Computed values

Q: What does r2SCAN+U give for orthorhombic CrVW2O8 (Cmmm, orthorhombic)?
A: The largest atomic moment is 2.47 μB, the magnetisation is 0.63 T and the lead of parallel spins over the best other order is 6 meV per magnetic atom.

Q: What does r2SCAN+rVV10 give for trirutile LiTaWO6?
A: The density is 7.74 g/cm³, the energy above competing phases is -13 meV/atom and the cohesive energy is 6.65 eV/atom.

Q: What does DFT-r2SCAN give for tetragonal Cu3ZnMn2Ge2Se8(001) surface (P-4, tetragonal) (slab: large)?
A: The adsorption energy of O by r2SCAN is 0.79 eV, the adsorption energy of OOH by r2SCAN is 3.74 eV and the adsorption energy of O less that of OOH by r2SCAN is -2.95 eV.

Q: What does DFT-r2SCAN give for orthorhombic ErPdGa2(041) surface (Cmcm, orthorhombic)?
A: The surface energy is 1.40 J/m².

Q: What does r2SCAN+D4 give for hexagonal TbHg2 (P6/mmm, hexagonal)?
A: The density is 13.19 g/cm³, the energy above competing phases is 9 meV/atom and the states at Fermi level is 0.52 per eV per atom.

Q: What does DFT-r2SCAN give for double perovskite Sr2ScNbO6 (P21/c, monoclinic) (remark: without LO-TO splitting)?
A: The highest zone-center phonon is 814 cm⁻¹.

Task: estimate the DFT-r2SCAN result for trigonal Ca3Ga3Ge2TaO14(02-21) surface (P321, trigonal).
Answer: surface energy 1.18 J/m²

Task: estimate the DFT-HSE06 result for monoclinic Ag4HgGe2S7 (Cc, monoclinic).
Answer: calculated band gap 1.63 eV

Task: estimate the r2SCAN+rVV10 result for orthorhombic Fe4Ni (Fmmm, orthorhombic).
Answer: volume 11.4 Å³ per atom

Task: estimate the DFT-r2SCAN result for trigonal CaTi2N3 (P-3m1, trigonal) (rich: N).
Answer: surface energy of the lowest termination of the easiest face at the N-rich limit 1.03 J/m² and work function of the lowest termination of the easiest face at the N-rich limit 2.37 eV

Q: What does DFT-r2SCAN give for trigonal YRu2O6 (P-31m, trigonal)?
A: The volume is 12.4 Å³ per atom.

Task: estimate the r2SCAN+rVV10 result for ZrTiS6 (Pm).
Answer: bulk modulus 43 GPa

Task: estimate the DFT-r2SCAN result for monoclinic Ca7W4O19 (C2/m, monoclinic).
Answer: formation energy -2.90 eV per atom

Task: estimate the DFT-r2SCAN result for AlB2-type niobium diboride(10-11) surface.
Answer: surface energy 1.81 J/m²

Q: What does r2SCAN+U give for BaAg2O4 (I41/a)?
A: The volume is 15.1 Å³ per atom.

Q: What does DFT-r2SCAN give for tetragonal ordered Mg0.25Cd0.25Zn0.5O (I-42m, tetragonal)?
A: The electrons' distance to the next band at their edge is 4.43 eV, the holes' least distance to the next band, among the states near their edge is 0.04 eV, the hole mass in the lightest direction is 1.31 mₑ, the hole mass in the heaviest direction is 2.13 mₑ, the distance from the holes' edge to the other spin's is 0.00 eV and the holes' distance to the next band at their edge is 0.12 eV.